Within DFT (PBEsol), the gadolinium gallium carbide Gd3GaC in Pm-3m is found to have a magnetic moment per atom of 4.2 μB per atom.
In2GeS in I-42d was studied in PET-MAD-S 1.6 (machine-learned potential), where its G_Hill equals 18.86 GPa, its aggregate Young's modulus Y (VRH) equals 50.74 GPa, its C11 equals 65.17 GPa, its C12 equals 49.64 GPa, its C13 equals 45.22 GPa and its C33 equals 81.97 GPa.
Within r2SCAN meta-GGA, the silver zinc chloride Ag2ZnCl4 in I-4 is found to have a lowest Γ-point phonon frequency excluding acoustic modes (imaginary reported as negative) of 17.94 cm-1, a direction-averaged optical dielectric constant of 3.231, a long-wavelength refractive index n∞ averaged over polarisation directions of 1.797 and a signed birefringence (nε − nω) of -0.034.
Within DFT-LDA, Co2WAl intermetallic in P4/mmm is found to have a cell volume per atom of 12 A^3/atom.